{"compound": "InV2", "space_group": "I4/mmm", "method": "DFT-HSE06", "softest optical mode frequency at q = 0 (negative if unstable) [cm-1]": 164.0}
{"compound": "Al3MnRh2", "space_group": "P4/mmm", "system": "+0.75% (001) biaxial strain", "method": "DFT-PBEsol", "softest optical mode frequency at q = 0 (negative if unstable) [cm-1]": 122.2}
{"compound": "AsCd2Ge2P3", "space_group": "C2", "system": "+1% [100] uniaxial strain", "method": "DFT-r2SCAN", "softest optical mode frequency at q = 0 (negative if unstable) [cm-1]": 59.41}
{"compound": "AuCs2F", "space_group": "R-3m", "method": "vdW-DF2", "softest optical mode frequency at q = 0 (negative if unstable) [cm-1]": 49.28}
{"compound": "Ge3Y", "space_group": "Cmcm", "system": "+1% [010] uniaxial strain", "method": "CHGNet 0.3.0 (machine-learned potential)", "softest optical mode frequency at q = 0 (negative if unstable) [cm-1]": -63.83}
{"compound": "Sc3Zr", "space_group": "Pmm2", "method": "PET-OMAD-S (machine-learned potential)", "softest optical mode frequency at q = 0 (negative if unstable) [cm-1]": 100.2}
{"compound": "MgRh5", "space_group": "R32", "system": "+1.2% (0001) biaxial strain", "method": "DFT-PBEsol", "softest optical mode frequency at q = 0 (negative if unstable) [cm-1]": 102.2}
{"compound": "AlCuMg2Se4", "space_group": "I-42m", "system": "+3% (100) biaxial strain", "method": "SOGGA", "softest optical mode frequency at q = 0 (negative if unstable) [cm-1]": 61.74}
{"compound": "RuV5", "space_group": "Cmmm", "system": "-1.5% (100) biaxial strain", "method": "PET-OMAD-S (machine-learned potential)", "softest optical mode frequency at q = 0 (negative if unstable) [cm-1]": 215.8}
{"compound": "Mn2O6Zr", "space_group": "P-31m", "method": "MACE-MPA-0 (machine-learned potential)", "remark": "not the ground state", "softest optical mode frequency at q = 0 (negative if unstable) [cm-1]": 144.1}
{"compound": "AgInTiZr", "space_group": "P4mm", "method": "MACE-MPA-0 (machine-learned potential)", "softest optical mode frequency at q = 0 (negative if unstable) [cm-1]": 82.03}
{"compound": "GaAlAs2", "space_group": "Cm", "method": "DFT-r2SCAN", "softest optical mode frequency at q = 0 (negative if unstable) [cm-1]": 66.15, "one-third of the trace of the high-frequency dielectric tensor": 9.551, "long-wavelength index of refraction (isotropic average)": 3.091}
{"compound": "GaCl2Br", "space_group": "C2/m", "system": "at 6 GPa", "method": "DFT (LDA)", "softest optical mode frequency at q = 0 (negative if unstable) [cm-1]": -53.88}
{"compound": "LaMg2NbO6", "space_group": "I4/m", "method": "DFT-PBEsol", "softest optical mode frequency at q = 0 (negative if unstable) [cm-1]": -289.4, "one-third of the trace of the high-frequency dielectric tensor": 5.173, "long-wavelength index of refraction (isotropic average)": 2.274}
{"compound": "MgCd3S4", "space_group": "P3m1", "method": "DFT-r2SCAN", "softest optical mode frequency at q = 0 (negative if unstable) [cm-1]": 35.75, "one-third of the trace of the high-frequency dielectric tensor": 4.931, "long-wavelength index of refraction (isotropic average)": 2.220}
{"compound": "Al4Fe5Si", "space_group": "P4/mmm", "system": "+3% (110) biaxial strain", "method": "DFT-PBEsol", "softest optical mode frequency at q = 0 (negative if unstable) [cm-1]": 95.39}
{"compound": "Cl6K2Si", "space_group": "Fm-3m", "method": "N12", "softest optical mode frequency at q = 0 (negative if unstable) [cm-1]": -63.17, "one-third of the trace of the high-frequency dielectric tensor": 2.642, "long-wavelength index of refraction (isotropic average)": 1.625, "optical birefringence (extraordinary minus ordinary)": 0.000}
{"compound": "CsLi2O4RbZn2", "space_group": "C222", "system": "+2% strain along the [001] axis, no transverse cell relaxation", "method": "DFT-r2SCAN", "softest optical mode frequency at q = 0 (negative if unstable) [cm-1]": 44.10, "one-third of the trace of the high-frequency dielectric tensor": 3.416, "long-wavelength index of refraction (isotropic average)": 1.848}
{"compound": "BeMnO4Zn2", "space_group": "I-42m", "system": "with the lattice vectors of MgBeZn2O4", "method": "DFT-r2SCAN", "softest optical mode frequency at q = 0 (negative if unstable) [cm-1]": 135.5}
{"compound": "IrLa", "space_group": "R-3m", "method": "DFT-HSE06", "softest optical mode frequency at q = 0 (negative if unstable) [cm-1]": 57.09}
{"compound": "Cu3In", "space_group": "I4/mmm", "system": "with the lattice vectors of Cu3Al", "method": "MACE-MPA-0 (machine-learned potential)", "softest optical mode frequency at q = 0 (negative if unstable) [cm-1]": 130.3}
{"compound": "Sr4CuAu", "space_group": "P4/mmm", "method": "DFT-PBEsol", "softest optical mode frequency at q = 0 (negative if unstable) [cm-1]": 23.66}
{"compound": "HfPtS4", "space_group": "P-3m1", "method": "rVV10", "softest optical mode frequency at q = 0 (negative if unstable) [cm-1]": 27.59, "orientation-averaged phonon thermal conductivity at 300 K [W/(m·K)]": 28.61, "phonon thermal conductivity perpendicular to the c-axis at 300 K [W/(m·K)]": 41.93, "c-axis lattice thermal conductivity at 300 K [W/(m·K)]": 1.976, "average κL at 300 K (isotopically pure) [W/(m·K)]": 29.22}
{"compound": "Al2BiLaO6", "space_group": "Imm2", "system": "-1.5% [100] uniaxial strain", "method": "DFT-PBEsol", "remark": "doubtful: this method may have relaxed the cell to another structure than the given one", "softest optical mode frequency at q = 0 (negative if unstable) [cm-1]": 41.18}
{"compound": "AgYZn2", "space_group": "Fm-3m", "method": "DFT-PBEsol", "softest optical mode frequency at q = 0 (negative if unstable) [cm-1]": 108.5}
{"compound": "Co2NiSi3P6", "space_group": "C2", "method": "DFT-HSE06", "remark": "doubtful: the cells may differ in a second way, such as a distortion that only some of them made, so their differences needn't come from the stated change", "softest optical mode frequency at q = 0 (negative if unstable) [cm-1]": 98.46}
{"compound": "CV2Zr", "space_group": "Cmcm", "method": "DFT-PBEsol", "softest optical mode frequency at q = 0 (negative if unstable) [cm-1]": 155.2, "electron-phonon interaction constant lambda": 0.332, "conduction-electron mean free path at 300 K [nm]": 4.492}
{"compound": "Al3CuNi2", "space_group": "P-3m1", "system": "with the lattice vectors of Pd2CuAl3", "method": "DFT-HSE06", "softest optical mode frequency at q = 0 (negative if unstable) [cm-1]": 70.90}
{"compound": "MgNZr3", "space_group": "Pmmm", "system": "(100) biaxial strain, ε∥ = -3.6%, ε⊥ = 0", "method": "DFT-HSE06", "softest optical mode frequency at q = 0 (negative if unstable) [cm-1]": 158.8}
{"compound": "O2Si", "space_group": "C2", "system": "-1.5% [100] uniaxial strain", "experiment": "unstrained O2Si (amorphous): electronic permittivity = 2.15 (high-frequency dielectric constant), refractive index = 1.458 (visible)", "method": "DFT-r2SCAN", "softest optical mode frequency at q = 0 (negative if unstable) [cm-1]": 44.83, "one-third of the trace of the high-frequency dielectric tensor": 1.979, "long-wavelength index of refraction (isotropic average)": 1.407}
{"compound": "InNb5", "space_group": "P4/mmm", "system": "+3.6% (001) biaxial strain", "method": "DFT-HSE06", "softest optical mode frequency at q = 0 (negative if unstable) [cm-1]": 90.07}
{"compound": "CaHfO3", "space_group": "Cmcm", "method": "MACE-MPA-0 (machine-learned potential)", "softest optical mode frequency at q = 0 (negative if unstable) [cm-1]": 63.24}